Simulation summary

Compound, Space group, Theory, Largest linear electro-optic coefficient [pm/V], Largest product of the cubed refractive index and the Pockels coefficient [pm/V], Maximum n³r/ε with ε along the applied field [pm/V]
Cu4HfS4, "I-42m, no. 121", r2SCAN, 3.11, 65.9, 7.28